Computed values

ZnCu2SiTe4 [I-4, No. 82] was studied in r²SCAN+rVV10, where its bulk modulus equals 60 GPa.

Within PBEsol, Ag3O [P-31m, No. 162] (wavelength: 633, thickness: 10) is found to have a least plasma energy over polarisations of 2.22 eV, a ratio of the second-greatest to the greatest of the three principal plasma energies of 0.77, a reflectance at 633 nm of 42 %, a plasmonic quality −ε1/ε2 at 633 nm of 0.00, a lightness L* of 73 and a redness a* of -5.

Within r²SCAN, TiSrTeO6 [P312, No. 149] is found to have an energy of formation of -2.46 eV per atom.

Within Boltzmann equation in r²SCAN, LiScSiO4 [Pnma] is found to have a share of the lattice thermal conductivity that is tunnelling between modes at 300 K by the Boltzmann equation in r2SCAN of 13.05 %, a ratio of the best direction's lattice thermal conductivity to the worst's at 300 K by the Boltzmann equation in r2SCAN of 1.37, a lattice thermal conductivity in its worst direction at 300 K by the Boltzmann equation in r2SCAN of 4.00 W/(m K), a mean width of the phonons, as a share of their frequency, at 300 K by the Boltzmann equation in r2SCAN of 3.48 % and a mean lattice thermal conductivity in r2SCAN at 300 K of 4.79 W/(m K).